With PBE+D3(BJ), we obtain for Cu on the Mg site (CuMg) in Al2MgS2Se2 (R-3m, No. 166) (1 in every 4, with -2.4% equibiaxial strain parallel to (0001) in the ordered crystal's frame) (remark: doubtful: the moment doesn't fit the electron count, so bands are partly filled on this k-mesh) a M_tot per cell of 0.779 μB and a highest spin moment of any atom of 0.290 μB.
With DFT-PBE, we obtain for thortveitite-type Sc2Ge2O7 (C2/m) a formation energy per atom of -2.52 eV/atom.
Calculations on NbRu2Ta(110) surface (P4/mmm, No. 123) (6.5 Å thick film) with MACE-MPA-0 (machine-learned potential) yield a γ_surf of 2.18 J m⁻².
Calculations on NbMoS4 (Pmn21) with GFN1-xTB (tight binding) yield a mean density of states in a window of roughly ±0.4 eV centred on EF of 0.892 states/eV per atom and a maximum phonon frequency at Γ (simulation cell) of 344.1 cm^-1.
With r2SCAN+D3(BJ), we obtain for S3Sb2 (R-3m, No. 166) a computed largest energy gap near the Fermi level of 0.371 eV and a computed highest occupied to lowest unoccupied eigenvalue gap of 0.371 eV. Experimentally, S3Sb2 (Pnma) has a band gap of 1.62 eV.
Calculations on Al3As4Ga (Cm, No. 8) with SCAN (remark: doubtful: it includes the strain energy of another functional's geometry) yield a formation energy per atom of -0.53 eV/atom.
Calculations on a (111) thin film of Rh (slab thickness of about 9 Å) with WC yield a mean density of states in a window of roughly ±0.2 eV centred on EF of 1.622 states/eV per atom.
Calculations on GaInSb2(010) surface (Cm, No. 8) (11.4 Å thick film) with DFT-PBEsol (remark: doubtful) yield a mean density of states in a window of roughly ±0.2 eV centred on EF of 0.426 states/eV per atom.